CuAlCl₄ (space group P2/m, monoclinic) / PBE+D3(BJ) / CBM effective mass: 0.47 m0
Na3BN2 (space group P21/c), +1.6% biaxial strain in the (100) plane / rev-vdW-DF2 / CBM effective mass: 0.45 m0
Ba3HfTi2O9 (space group Pmm2), +2.4% biaxial strain in the (100) plane / DFT (r2SCAN) (remark: doubtful) / CBM effective mass: 0.95 m0
Pb₃HgSe₄ (space group R3̄m, rhombohedral) / DFT (PBEsol) (remark: doubtful: the gap is so narrow that the bands may be inverted) / CBM effective mass: 0.18 m0
KRuSn₂O₆ (space group P4/mmm, tetragonal) / SCAN (remark: doubtful) / CBM effective mass: 0.97 m0
w-BN (space group P63mc), -2.4% uniaxial strain along [1-100] / DFT (PBEsol) / CBM effective mass: 0.41 m0
ZrSi5C6 (space group P3m1) / DFT (PBE) / CBM effective mass: 0.76 m0
Hf₃ZrO₈ (space group Amm2, orthorhombic) / DFT (PBEsol) / CBM effective mass: 0.84 m0
LiAuO (space group I4/mmm, tetragonal) / PBE+D3 / CBM effective mass: 0.59 m0
thortveitite-type In₂Si₂O₇, ε_biax = +0.75% in the (100) plane / PBE+D3(BJ) / CBM effective mass: 0.34 m0
beta-NaFeO2-type MgSiN₂ / DFT (LDA) / CBM effective mass: 0.36 m0
Na₂Be₃S₄ (space group P6̄m2, hexagonal), ε_biax = -1.2% in the (0001) plane / DFT (PBE) / CBM effective mass: 0.58 m0
AgGaTe2 (space group I-42d) / DFT (PBEsol) (remark: doubtful: the gap is so narrow that the bands may be inverted) / CBM effective mass: 0.03 m0
SnCdO₂ (space group Aem2, orthorhombic) / rev-vdW-DF2 / CBM effective mass: 1.41 m0
MgCdSn₂O₆ (space group R3, rhombohedral) / PBE+D3(BJ) / CBM effective mass: 0.20 m0
In₃GaSe₃S (space group P3m1, trigonal) / r2SCAN+rVV10 / CBM effective mass: 0.13 m0
Be₂TiGeO₆ (space group R3, rhombohedral) / DFT (PBE) (remark: doubtful) / CBM effective mass: 4.81 m0
YSc2InN4 (space group R3m), -2.4% biaxial strain in the (0001) plane / DFT (r2SCAN) / CBM effective mass: 0.41 m0
Ge4SSe7 (space group C2), +1.5% biaxial strain in the (010) plane, other dimensions held / DFT (r2SCAN) / CBM effective mass: 0.82 m0
ScInO₃ (space group R32, rhombohedral) / DFT (PBEsol) / CBM effective mass: 0.34 m0
TiSiC₂ (space group P6₃mc, hexagonal), ε_biax = -1.5% in the (0001) plane / DFT (PBEsol) / CBM effective mass: 0.34 m0
Nb₂O₅ (space group P2₁/m, monoclinic), -1.2% uniaxial deformation along [100] / optB88-vdW (remark: doubtful) / CBM effective mass: 1.03 m0; vs experimental value: unstrained Nb2O5 (phase not stated): electron mass = 3 m_e (density-of-states)
MgCd₂ZnS₄ (space group I4̄, tetragonal) / revPBE / CBM effective mass: 0.19 m0
SnGeSi₂O₈ (space group C2, monoclinic) / DFT (PBEsol) / CBM effective mass: 0.60 m0